First-principles data

We ran HSE06 hybrid DFT on Cl substituting for Br (site 1 of 6) in RbGaBr6 in P1 (2.78% Cl) and found that its calculated largest Eg near the Fermi energy is 3.414 eV and its calculated energy gap between occupied and unoccupied states is 3.414 eV.
We ran HSE06 hybrid DFT on a rhenium-on-tantalum substitution in monoclinic Sr2ScTaO6 in #12 (1/4 substitution) and found that its calculated largest Eg near the Fermi energy is 1.849 eV, its calculated energy gap between occupied and unoccupied states is 1.446 eV and its net spin magnetisation per cell is 2 μB.